Relaxed structures from a DFT study of these cases:
- the reaction Cu* + Cl* + Htfac(g) → Cu(tfac)* + HCl(g) (tfac = trifluoroacetylacetonate) at a top Cu atom (originally bonded to 4 Cl) on CuCl2(001)
- the reaction Cu(tfac)* + Cl* → Cu vacancy + CuCl(tfac)(g) (tfac = trifluoroacetylacetonate) at a top Cu atom (originally bonded to 4 Cl) on CuCl2(001)
- the reaction Cu* + 2 Cl* → Cu vacancy + CuCl2(g) at a top Cu atom (originally bonded to 4 Cl) on CuCl2(001)
- the reaction Cu* + 2 Cl* + Htfac(g) → Cu vacancy + CuCl(tfac)(g) + HCl(g) (tfac = trifluoroacetylacetonate) at a top Cu atom (originally bonded to 4 Cl) on CuCl2(001)
- the etch reaction CuCl2(s) + Htfac(g) → CuCl(tfac)(g) + HCl(g) (tfac = trifluoroacetylacetonate) of bulk CuCl2 (C2/m)
- a top Cu atom (originally bonded to 4 Cl) carrying 1 tfac (the surface has 1 Cl fewer; tfac = trifluoroacetylacetonate) on CuCl2(001)

They can include metastable forms and reference structures, such as a clean host or a free molecule. Learned potentials proposed many of the starting structures, and made any amorphous part.

A slab (C5Cl59Cu30F3H4O2, net moment 30 μB), relaxed in r2SCAN+rVV10 with the first 30 atoms held:
103
Lattice="13.0369 0 0 -2.5868 12.7777 0 0 0 27.5" pbc="T T F"
Cl 9.778 0.508 6
Cl 6.129 1.36 6
Cl 2.48 2.212 6.001
Cl 11.868 3.064 6
Cl 8.219 3.916 6
Cl 4.57 4.767 6.001
Cl 0.921 5.619 6
Cl 10.309 6.471 6
Cl 6.66 7.323 6.001
Cl 3.011 8.175 6
Cl -0.638 9.027 6
Cl 8.75 9.879 6
Cl 5.101 10.73 6
Cl 1.452 11.582 6
Cl -2.197 12.434 6.001
Cu 4.473 0.582 7.36
Cu 0.824 1.434 7.36
Cu 10.212 2.286 7.36
Cu 6.563 3.138 7.36
Cu 2.914 3.989 7.36
Cu -0.735 4.841 7.36
Cu 8.653 5.693 7.36
Cu 5.004 6.545 7.36
Cu 1.355 7.397 7.36
Cu 10.743 8.249 7.36
Cu 7.094 9.1 7.36
Cu 3.445 9.952 7.36
Cu -0.204 10.804 7.36
Cu 9.184 11.656 7.36
Cu 5.535 12.508 7.36
Cl 12.207 0.65 8.724
Cl 8.561 1.504 8.72
Cl 4.907 2.359 8.717
Cl 1.255 3.211 8.718
Cl 10.645 4.063 8.72
Cl 7 4.913 8.717
Cl 3.346 5.768 8.715
Cl -0.306 6.621 8.717
Cl 9.084 7.476 8.718
Cl 5.445 8.319 8.723
Cl 1.785 9.176 8.713
Cl -1.861 10.027 8.72
Cl 7.534 10.873 8.727
Cl 3.88 11.732 8.716
Cl 0.227 12.584 8.717
Cl 4.867 0.272 11.725
Cl 7.002 2.762 11.743
Cl 3.324 3.664 11.739
Cl -0.384 4.542 11.733
Cl 8.945 5.464 11.723
Cl 1.727 7.082 11.711
Cl 11.075 7.971 11.721
Cl 3.794 9.676 11.688
Cl 0.185 10.517 11.703
Cl 1.191 1.115 11.764
Cl 10.624 1.956 11.751
Cl 5.485 6.145 11.796
Cl 9.561 11.316 11.837
Cl 5.981 12.157 11.768
Cu 7.123 4.771 12.904
Cu 12.567 0.404 13.136
Cu 8.919 1.205 13.081
Cu 5.295 2.055 13.068
Cu 1.665 2.911 13.088
Cu 11.019 3.749 13.098
Cu 3.753 5.507 13.061
Cu 0.11 6.297 13.095
Cu 9.528 7.115 13.143
Cu 2.297 8.786 13.139
Cu -1.382 9.694 13.101
Cu 4.268 11.404 13.056
Cu 0.656 12.253 13.097
Cu 8.245 10.525 13.424
Cl 6.435 9.528 14.07
Cl 9.375 2.981 14.446
Cl 5.731 3.826 14.432
Cl 2.049 4.701 14.421
Cl 11.412 5.582 14.425
Cl 0.472 8.117 14.414
Cl 9.873 8.983 14.426
Cl 2.638 10.632 14.447
Cl 7.313 0.371 14.46
Cl 3.658 1.263 14.453
Cl 0.007 2.17 14.478
Cl 3.94 7.272 14.45
Cl -0.993 11.467 14.469
Cl 7.89 6.394 14.553
Cl 8.367 12.461 14.586
Cu 6.204 7.773 15.531
O 6.001 6.277 16.679
O 5.323 8.967 16.746
H 4.294 4.242 17.342
C 5.111 6.167 17.577
C 4.537 8.537 17.638
F 2.457 9.642 17.625
C 4.887 4.78 18.089
C 4.35 7.237 18.074
F 4.189 10.835 18.145
H 5.84 4.259 18.179
C 3.643 9.628 18.256
H 3.62 7.047 18.846
H 4.352 4.773 19.035
F 3.405 9.393 19.557

A slab (C5Cl59Cu30F3H4O2, net moment 30 μB), relaxed in r2SCAN+rVV10 with the first 30 atoms held:
103
Lattice="13.0369 0 0 -2.5868 12.7777 0 0 0 27.5" pbc="T T F"
Cl 9.778 0.508 6
Cl 6.129 1.36 6
Cl 2.48 2.212 6.001
Cl 11.868 3.064 6
Cl 8.219 3.916 6
Cl 4.57 4.767 6.001
Cl 0.921 5.619 6
Cl 10.309 6.471 6
Cl 6.66 7.323 6.001
Cl 3.011 8.175 6
Cl -0.638 9.027 6
Cl 8.75 9.879 6
Cl 5.101 10.73 6
Cl 1.452 11.582 6
Cl -2.197 12.434 6.001
Cu 4.473 0.582 7.36
Cu 0.824 1.434 7.36
Cu 10.212 2.286 7.36
Cu 6.563 3.138 7.36
Cu 2.914 3.989 7.36
Cu -0.735 4.841 7.36
Cu 8.653 5.693 7.36
Cu 5.004 6.545 7.36
Cu 1.355 7.397 7.36
Cu 10.743 8.249 7.36
Cu 7.094 9.1 7.36
Cu 3.445 9.952 7.36
Cu -0.204 10.804 7.36
Cu 9.184 11.656 7.36
Cu 5.535 12.508 7.36
Cl 12.208 0.649 8.726
Cl 8.56 1.507 8.718
Cl 4.904 2.361 8.716
Cl 1.258 3.209 8.721
Cl 10.649 4.061 8.72
Cl 6.999 4.914 8.716
Cl 3.348 5.767 8.716
Cl -0.302 6.619 8.719
Cl 9.084 7.476 8.718
Cl 5.445 8.32 8.724
Cl 1.783 9.177 8.713
Cl -1.863 10.029 8.719
Cl 7.533 10.873 8.727
Cl 3.877 11.735 8.713
Cl 0.226 12.584 8.716
Cl 4.838 0.287 11.721
Cl 10.643 1.954 11.748
Cl 6.971 2.778 11.719
Cl -0.338 4.532 11.747
Cl 9.043 5.368 11.675
Cl 1.792 7.068 11.748
Cl 11.119 7.945 11.693
Cl 3.742 9.717 11.65
Cl 0.165 10.522 11.704
Cl 5.948 12.2 11.716
Cl 1.192 1.13 11.787
Cl 3.34 3.694 11.776
Cl 5.507 6.159 11.826
Cl 9.515 11.332 11.86
Cu 7.205 4.722 12.91
Cu 4.246 11.439 13.02
Cu 8.917 1.218 13.056
Cu 5.275 2.067 13.071
Cu 1.689 2.931 13.122
Cu 11.034 3.754 13.09
Cu 0.157 6.283 13.114
Cu 9.58 7.04 13.092
Cu 2.236 8.853 13.09
Cu -1.433 9.694 13.067
Cu 0.622 12.271 13.093
Cu 12.567 0.417 13.163
Cu 3.852 5.508 13.154
Cu 8.163 10.546 13.428
Cl 6.287 9.598 13.981
Cl 7.303 0.392 14.434
Cl 9.405 2.961 14.444
Cl 5.745 3.816 14.443
Cl 11.459 5.57 14.437
Cl 7.94 6.291 14.449
Cl 0.495 8.122 14.418
Cl 9.812 8.964 14.353
Cl 2.621 10.657 14.428
Cl 3.642 1.262 14.462
Cl 0.027 2.179 14.506
Cl 2.108 4.729 14.455
Cl -1.026 11.451 14.458
Cl 4.048 7.326 14.576
Cl 8.361 12.455 14.612
Cu 6.06 7.877 15.534
O 7.435 8.71 16.553
O 5.798 6.466 16.787
H 10.089 8.701 17.411
C 8.045 8.194 17.538
F 6.491 3.881 17.673
C 6.603 6.233 17.736
H 9.058 10.029 17.928
C 9.23 8.96 18.038
C 7.695 6.975 18.145
C 6.266 4.929 18.476
F 4.978 4.912 18.833
H 8.278 6.624 18.981
H 9.47 8.709 19.068
F 7.003 4.763 19.584

A slab (C5Cl59Cu30F3H4O2, net moment 30 μB), relaxed in r2SCAN+rVV10 with the first 30 atoms held:
103
Lattice="13.0369 0 0 -2.5868 12.7777 0 0 0 27.5" pbc="T T F"
Cl 9.778 0.508 6
Cl 6.129 1.36 6
Cl 2.48 2.212 6.001
Cl 11.868 3.064 6
Cl 8.219 3.916 6
Cl 4.57 4.767 6.001
Cl 0.921 5.619 6
Cl 10.309 6.471 6
Cl 6.66 7.323 6.001
Cl 3.011 8.175 6
Cl -0.638 9.027 6
Cl 8.75 9.879 6
Cl 5.101 10.73 6
Cl 1.452 11.582 6
Cl -2.197 12.434 6.001
Cu 4.473 0.582 7.36
Cu 0.824 1.434 7.36
Cu 10.212 2.286 7.36
Cu 6.563 3.138 7.36
Cu 2.914 3.989 7.36
Cu -0.735 4.841 7.36
Cu 8.653 5.693 7.36
Cu 5.004 6.545 7.36
Cu 1.355 7.397 7.36
Cu 10.743 8.249 7.36
Cu 7.094 9.1 7.36
Cu 3.445 9.952 7.36
Cu -0.204 10.804 7.36
Cu 9.184 11.656 7.36
Cu 5.535 12.508 7.36
Cl 12.205 0.657 8.72
Cl 8.555 1.508 8.719
Cl 4.905 2.362 8.718
Cl 1.253 3.215 8.714
Cl 10.645 4.064 8.72
Cl 6.993 4.918 8.719
Cl 3.354 5.765 8.725
Cl -0.299 6.617 8.72
Cl 9.092 7.466 8.719
Cl 5.443 8.314 8.725
Cl 1.788 9.172 8.718
Cl -1.858 10.026 8.719
Cl 7.527 10.879 8.715
Cl 3.877 11.733 8.715
Cl 0.23 12.584 8.718
Cl 4.867 0.309 11.732
Cl 6.928 2.904 11.74
Cl 3.211 3.686 11.704
Cl -0.381 4.52 11.748
Cl 1.792 7 11.688
Cl 3.785 9.712 11.682
Cl 0.219 10.498 11.732
Cl 1.196 1.095 11.757
Cl 10.568 1.991 11.756
Cl 8.969 5.445 11.785
Cl 11.216 7.906 11.754
Cl 7.609 8.705 11.774
Cl 9.593 11.29 11.756
Cl 5.966 12.158 11.778
Cu 9.295 7.384 12.944
Cu 3.308 5.496 12.954
Cu 12.569 0.293 13.096
Cu 8.963 1.165 13.136
Cu 5.289 2.081 13.087
Cu 11.01 3.753 13.124
Cu 0.034 6.318 13.06
Cu 2.271 8.822 13.087
Cu -1.447 9.738 13.067
Cu 7.93 10.438 13.125
Cu 4.296 11.388 13.103
Cu 0.654 12.271 13.096
Cu 1.611 2.833 13.151
Cu 7.405 4.616 13.182
Cl 4.175 7.154 14.014
Cl 5.667 3.899 14.397
Cl 0.608 8.032 14.438
Cl 8.326 12.303 14.44
Cl 7.283 0.406 14.461
Cl 3.654 1.278 14.46
Cl -0.069 2.064 14.477
Cl 9.316 3.007 14.465
Cl 11.473 5.518 14.472
Cl 7.821 6.468 14.544
Cl 9.982 8.942 14.464
Cl 2.646 10.611 14.465
Cl -0.984 11.479 14.466
Cl 2.011 4.55 14.576
Cl 6.369 9.778 14.651
Cu 6.032 7.719 15.586
O 5.914 6.152 16.663
O 4.751 8.644 16.687
H 1.973 8.968 17.058
F 3.997 3.705 17.197
C 4.904 5.883 17.376
C 3.854 8.078 17.378
C 3.852 6.712 17.714
F 6.063 3.857 17.833
C 2.736 8.959 17.843
C 4.87 4.437 17.909
H 3.092 9.979 17.97
H 3.051 6.32 18.323
H 2.282 8.586 18.758
F 4.469 4.406 19.191

A slab (C5Cl59Cu30F3H4O2, net moment 30 μB), relaxed in r2SCAN+rVV10 with the first 30 atoms held:
103
Lattice="13.0369 0 0 -2.5868 12.7777 0 0 0 27.5" pbc="T T F"
Cl 9.778 0.508 6
Cl 6.129 1.36 6
Cl 2.48 2.212 6.001
Cl 11.868 3.064 6
Cl 8.219 3.916 6
Cl 4.57 4.767 6.001
Cl 0.921 5.619 6
Cl 10.309 6.471 6
Cl 6.66 7.323 6.001
Cl 3.011 8.175 6
Cl -0.638 9.027 6
Cl 8.75 9.879 6
Cl 5.101 10.73 6
Cl 1.452 11.582 6
Cl -2.197 12.434 6.001
Cu 4.473 0.582 7.36
Cu 0.824 1.434 7.36
Cu 10.212 2.286 7.36
Cu 6.563 3.138 7.36
Cu 2.914 3.989 7.36
Cu -0.735 4.841 7.36
Cu 8.653 5.693 7.36
Cu 5.004 6.545 7.36
Cu 1.355 7.397 7.36
Cu 10.743 8.249 7.36
Cu 7.094 9.1 7.36
Cu 3.445 9.952 7.36
Cu -0.204 10.804 7.36
Cu 9.184 11.656 7.36
Cu 5.535 12.508 7.36
Cl 12.206 0.66 8.719
Cl 8.551 1.512 8.715
Cl 4.906 2.361 8.721
Cl 1.268 3.209 8.727
Cl 10.647 4.061 8.72
Cl 6.995 4.914 8.719
Cl 3.356 5.76 8.73
Cl -0.3 6.615 8.718
Cl 9.093 7.463 8.717
Cl 5.443 8.314 8.725
Cl 1.779 9.179 8.708
Cl -1.861 10.027 8.717
Cl 7.525 10.881 8.712
Cl 3.871 11.74 8.708
Cl 0.226 12.585 8.718
Cl 3.65 9.759 11.606
Cl 10.577 2 11.723
Cl 1.668 7.122 11.726
Cl 7.7 8.696 11.706
Cl 0.125 10.549 11.749
Cl 9.611 11.364 11.705
Cl 5.893 12.214 11.67
Cl 4.772 0.35 11.752
Cl 1.241 1.224 11.813
Cl 6.871 2.908 11.784
Cl -0.333 4.517 11.765
Cl 8.962 5.42 11.773
Cl 11.173 7.924 11.78
Cl 3.356 3.925 12.166
Cl 5.048 6.811 12.889
Cu 9.281 7.317 12.998
Cu 2.05 8.955 12.978
Cu 7.886 10.489 12.987
Cu 4.265 11.376 13.047
Cu 12.563 0.341 13.079
Cu 8.968 1.145 13.087
Cu 11.025 3.76 13.1
Cu -0.003 6.378 13.056
Cu -1.536 9.751 13.094
Cu 0.565 12.314 13.124
Cu 5.307 2.012 13.181
Cu 1.562 2.977 13.236
Cu 7.481 4.535 13.24
Cu 3.81 5.291 13.972
Cl 6.089 9.851 14.283
Cl 7.281 0.385 14.417
Cl 2.597 10.623 14.43
Cl 8.272 12.295 14.366
Cl -0.099 2.073 14.506
Cl 9.378 2.936 14.46
Cl 11.452 5.524 14.462
Cl 0.541 8.097 14.47
Cl 9.867 8.961 14.468
Cl -1.076 11.508 14.482
Cl 3.647 1.252 14.56
Cl 7.954 6.262 14.646
Cl 5.89 3.668 14.655
Cl 1.816 4.664 14.762
Cu 5.724 7.659 14.866
O 4.523 6.246 15.662
H 3.846 3.839 16.562
O 6.399 8.178 16.564
C 4.615 5.81 16.879
C 3.784 4.645 17.293
H 2.736 4.948 17.344
C 6.234 7.519 17.62
C 5.44 6.4 17.836
H 4.094 4.278 18.268
F 8.358 8.057 18.484
H 5.44 5.97 18.825
C 7.058 8.089 18.79
F 6.709 9.358 19.019
F 6.882 7.398 19.925

A slab (C5Cl59Cu30F3H4O2, net moment 30 μB), relaxed in r2SCAN+rVV10 with the first 30 atoms held:
103
Lattice="13.0369 0 0 -2.5868 12.7777 0 0 0 27.5" pbc="T T F"
Cl 9.778 0.508 6
Cl 6.129 1.36 6
Cl 2.48 2.212 6.001
Cl 11.868 3.064 6
Cl 8.219 3.916 6
Cl 4.57 4.767 6.001
Cl 0.921 5.619 6
Cl 10.309 6.471 6
Cl 6.66 7.323 6.001
Cl 3.011 8.175 6
Cl -0.638 9.027 6
Cl 8.75 9.879 6
Cl 5.101 10.73 6
Cl 1.452 11.582 6
Cl -2.197 12.434 6.001
Cu 4.473 0.582 7.36
Cu 0.824 1.434 7.36
Cu 10.212 2.286 7.36
Cu 6.563 3.138 7.36
Cu 2.914 3.989 7.36
Cu -0.735 4.841 7.36
Cu 8.653 5.693 7.36
Cu 5.004 6.545 7.36
Cu 1.355 7.397 7.36
Cu 10.743 8.249 7.36
Cu 7.094 9.1 7.36
Cu 3.445 9.952 7.36
Cu -0.204 10.804 7.36
Cu 9.184 11.656 7.36
Cu 5.535 12.508 7.36
Cl 12.208 0.648 8.727
Cl 8.559 1.506 8.718
Cl 4.904 2.361 8.716
Cl 1.258 3.208 8.72
Cl 10.649 4.061 8.719
Cl 6.999 4.914 8.716
Cl 3.347 5.768 8.716
Cl -0.302 6.62 8.718
Cl 9.084 7.475 8.717
Cl 5.445 8.32 8.722
Cl 1.782 9.177 8.713
Cl -1.863 10.029 8.719
Cl 7.534 10.874 8.728
Cl 3.878 11.734 8.713
Cl 0.227 12.584 8.717
Cl 4.804 0.31 11.733
Cl 6.938 2.805 11.725
Cl -0.365 4.561 11.749
Cl 9.023 5.387 11.674
Cl 11.089 7.98 11.7
Cl 3.735 9.735 11.677
Cl 0.135 10.547 11.715
Cl 5.918 12.228 11.746
Cl 1.157 1.152 11.8
Cl 10.61 1.981 11.758
Cl 3.309 3.713 11.778
Cl 5.479 6.172 11.814
Cl 1.756 7.103 11.752
Cl 9.477 11.346 11.911
Cu 7.176 4.748 12.906
Cu 8.891 1.247 13.076
Cu 5.25 2.086 13.081
Cu 1.657 2.961 13.125
Cu 11.001 3.789 13.091
Cu 3.812 5.54 13.136
Cu 0.12 6.316 13.114
Cu 9.547 7.065 13.086
Cu 2.211 8.882 13.104
Cu -1.465 9.725 13.08
Cu 4.226 11.458 13.052
Cu 0.588 12.294 13.106
Cu 12.531 0.45 13.182
Cu 8.176 10.558 13.533
Cl 6.268 9.689 14.143
Cl 11.424 5.604 14.438
Cl 7.898 6.33 14.433
Cl 0.463 8.15 14.422
Cl 9.777 8.976 14.367
Cl 2.587 10.688 14.447
Cl 7.267 0.433 14.452
Cl 3.613 1.288 14.472
Cl 0.001 2.216 14.515
Cl 9.371 3.002 14.453
Cl 5.719 3.835 14.456
Cl 2.084 4.759 14.457
Cl 4.008 7.372 14.535
Cl -1.058 11.476 14.476
Cl 8.316 12.524 14.632
Cu 6.006 7.86 15.56
O 5.716 6.341 16.671
O 7.316 8.621 16.712
H 6.611 3.875 17.497
C 6.457 5.971 17.628
F 9.946 9.018 17.558
C 7.82 7.996 17.695
H 5.092 4.433 18.179
C 6.167 4.609 18.175
C 7.505 6.74 18.171
C 8.92 8.81 18.394
F 8.445 10.003 18.769
H 8.058 6.347 19.009
H 6.586 4.467 19.169
F 9.399 8.195 19.484

A molecule (C5ClCuF3H4O2, net moment 1 μB), relaxed in r2SCAN+rVV10:
16
C5ClCuF3H4O2
Cu -0.668 -0.605 2.362
Cl -1.245 -1.157 4.27
O 0.286 0.837 1.668
C 0.533 0.973 0.431
C 1.338 2.246 0.136
F 0.665 3.324 0.554
F 2.509 2.21 0.781
F 1.592 2.4 -1.171
C 0.173 0.138 -0.611
C -0.564 -1.042 -0.408
C -0.944 -1.9 -1.573
O -0.962 -1.453 0.726
H 0.468 0.403 -1.614
H -2.028 -1.859 -1.7
H -0.688 -2.937 -1.357
H -0.464 -1.578 -2.493
